Calculated properties

vacancy-compensated Sc-doped Pca2₁ Hf0.5Zr0.5O2, Sc on 6.25% of cation sites and vacancies on 1.56% of O sites, (111) layer under equibiaxial strain of -1%, one Hf15Zr15Sc2O63 special quasi-random cell, domain-wall-free switching through Pbcm with oxygen displaced across the cation layers by GGA-PBEsol (remark: the same calculation in r2SCAN+rVV10 missed its lab check; real films switch at far lower fields) -> intrinsic Ec from the steepest slope of the path (forward) 17.0 MV/cm, intrinsic coercive field for backward switching, from the steepest slope of the energy path 16.4 MV/cm
polar orthorhombic Hf0.5Zr0.5O2 (space group 29) with a cation-site Ge fraction of 6.25%, (111) layer under equibiaxial strain of -2%, one Hf15Zr15Ge2O64 special quasi-random cell, domain-wall-free switching through Pbcm with oxygen displaced across the cation layers by GGA-PBEsol (remark: the same calculation in r2SCAN+rVV10 missed its lab check; real films switch at far lower fields) -> intrinsic Ec from the steepest slope of the path (forward) 16.0 MV/cm, intrinsic coercive field for backward switching, from the steepest slope of the energy path 15.1 MV/cm
vacancy-compensated Ba-doped Pca2₁ ZrO2, Ba on 3.12% of cation sites and vacancies on 1.56% of O sites, biaxially strained (0%) (111) film, single Zr31BaO63 SQS, coherent polarization reversal by exchange of the polar and nonpolar spacer layers by DFT-LDA (remark: the same calculation in r2SCAN+rVV10 missed its lab check; real films switch at far lower fields) -> intrinsic Ec from the steepest slope of the path (forward) 9.0 MV/cm, intrinsic coercive field for backward switching, from the steepest slope of the energy path 6.5 MV/cm
polar orthorhombic (Pca21) ZrO2 with Ge on 6.25% of the cation sites and uncompensated vacancies on 3.12% of the O sites, stress-free, one quasi-random Zr30Ge2O62 cell, uniform polarization reversal with oxygen crossing the cation planes, through Pbcm by GGA-PBEsol (remark: the same calculation in r2SCAN+rVV10 missed its lab check; real films switch at far lower fields) -> intrinsic Ec from the steepest slope of the path (forward) 12.8 MV/cm, intrinsic coercive field for backward switching, from the steepest slope of the energy path 12.9 MV/cm
vacancy-compensated Sr-doped Pca2₁ ZrO2, Sr on 3.12% of cation sites and vacancies on 1.56% of O sites, (001) layer under equibiaxial strain of +2%, one Zr31SrO63 special quasi-random cell, domain-wall-free switching through Pbcm with oxygen displaced across the cation layers by DFT-LDA (remark: the same calculation in r2SCAN+rVV10 missed its lab check; real films switch at far lower fields) -> intrinsic Ec from the steepest slope of the path (forward) 14.4 MV/cm, intrinsic coercive field for backward switching, from the steepest slope of the energy path 14.3 MV/cm
vacancy-compensated Ba-doped Pca2₁ HfO2, Ba on 9.38% of cation sites and vacancies on 4.69% of O sites, zero external stress, single Hf29Ba3O61 SQS cell, concerted ferroelectric switching via tetragonal geometry by GGA-PBEsol (remark: the same calculation in r2SCAN+rVV10 missed its lab check; a more distorted form of the stress-free polar phase is lower; the tetragonal structure is no minimum here, so the path may pass by others; real films switch at far lower fields) -> intrinsic Ec from the steepest slope of the path (forward) 26.1 MV/cm, intrinsic coercive field for backward switching, from the steepest slope of the energy path 17.8 MV/cm
lanthanum-doped wurtzite Ga0.75Sc0.25N (2.08% of cation sites), unstressed, one Ga35Sc12LaN48 SQS, uniform polarity inversion across the flat-layer hexagonal state by r²SCAN (remark: the same calculation in r2SCAN+rVV10 missed its lab check; real films switch at far lower fields) -> intrinsic Ec from the steepest slope of the path (forward) 26.6 MV/cm, intrinsic coercive field for backward switching, from the steepest slope of the energy path 26.9 MV/cm
gadolinium-doped wurtzite GaN (4.17% of cation sites), unstressed, one Ga46Gd2N48 SQS, uniform polarity inversion across the flat-layer hexagonal state by r²SCAN (remark: the same calculation in r2SCAN+rVV10 missed its lab check; real films switch at far lower fields) -> intrinsic Ec from the steepest slope of the path (forward) 37.4 MV/cm, intrinsic coercive field for backward switching, from the steepest slope of the energy path 37.5 MV/cm
vacancy-compensated Bi-doped Pca2₁ Hf0.5Zr0.5O2, Bi on 18.8% of cation sites and vacancies on 4.69% of O sites, unstressed, a single quasi-random Hf13Zr13Bi6O61 supercell, uniform P reversal in which polar and spacer layers trade places by r²SCAN (remark: the same calculation in r2SCAN+rVV10 missed its lab check; includes an atom's hop to another site; real films switch at far lower fields) -> intrinsic Ec from the steepest slope of the path (forward) 9.8 MV/cm, intrinsic coercive field for backward switching, from the steepest slope of the energy path 4.8 MV/cm
Zn-Nb co-doped wurtzite GaN with 16.7% Zn and 8.33% Nb on the cation sites, unstressed, one Ga36Zn8Nb4N48 SQS, uniform polarity inversion across the flat-layer hexagonal state by r²SCAN (remark: the same calculation in r2SCAN+rVV10 missed its lab check; real films switch at far lower fields) -> intrinsic Ec from the steepest slope of the path (forward) 32.9 MV/cm, intrinsic coercive field for backward switching, from the steepest slope of the energy path 32.1 MV/cm
Gd–Si co-doped polar o-phase ZrO2 (Pca2_1) with Gd on 12.5% and Si on 6.25% of cation sites, compensated by vacancies on 3.12% of O sites, 0 GPa, one Zr26Gd4Si2O62 quasirandom supercell, spatially uniform +P to −P switching, cross-plane oxygen motion through Pbcm by r²SCAN+rVV10 (remark: this method missed its lab check; the polar phase is strongly distorted; real films switch at far lower fields) -> intrinsic Ec from the steepest slope of the path (forward) 17.4 MV/cm, intrinsic coercive field for backward switching, from the steepest slope of the energy path 25.5 MV/cm
ferroelectric orthorhombic (Pca2_1) HfO2 with 1.56% uncompensated oxygen vacancies (per O site), (111) film at +2% biaxial strain, Hf32O63 cell, uniform polarization reversal with the polar and spacer layers swapping roles by r²SCAN (remark: the same calculation in r2SCAN+rVV10 missed its lab check; another path to the same state is lower; real films switch at far lower fields) -> intrinsic Ec from the steepest slope of the path (forward) 12.0 MV/cm, intrinsic coercive field for backward switching, from the steepest slope of the energy path 10.9 MV/cm
indium-doped wurtzite AlN (16.7% of cation sites), unstressed, one Al40In8N48 SQS, uniform polarity inversion across the flat-layer hexagonal state by GGA-PBEsol (remark: the same calculation in r2SCAN+rVV10 missed its lab check; real films switch at far lower fields) -> intrinsic Ec from the steepest slope of the path (forward) 32.3 MV/cm, intrinsic coercive field for backward switching, from the steepest slope of the energy path 32.2 MV/cm
vacancy-compensated Y-doped Pca2₁ ZrO2, Y on 6.25% of cation sites and vacancies on 1.56% of O sites, (111) layer under equibiaxial strain of 0%, one Zr30Y2O63 special quasi-random cell, domain-wall-free switching through Pbcm with oxygen displaced across the cation layers by r²SCAN+rVV10 (remark: this method missed its lab check; real films switch at far lower fields) -> intrinsic Ec from the steepest slope of the path (forward) 15.9 MV/cm, intrinsic coercive field for backward switching, from the steepest slope of the energy path 14.4 MV/cm
lanthanum-doped wurtzite Al0.75Sc0.25N (8.33% of cation sites), biaxially strained (-1%) (0001) film, single Al32Sc12La4N48 SQS, coherent polarization reversal through the layered hexagonal phase by r²SCAN+rVV10 (remark: this method missed its lab check; real films switch at far lower fields) -> intrinsic Ec from the steepest slope of the path (forward) 33.9 MV/cm, intrinsic coercive field for backward switching, from the steepest slope of the energy path 32.8 MV/cm
polar orthorhombic (Pca21) HfO2, (101)-oriented film under 0% epitaxial (biaxial) strain, coherent switching in which polar and spacer layers interchange by GGA-PBEsol (remark: the same calculation in r2SCAN+rVV10 missed its lab check; real films switch at far lower fields) -> intrinsic Ec from the steepest slope of the path (forward) 15.7 MV/cm, intrinsic coercive field for backward switching, from the steepest slope of the energy path 15.7 MV/cm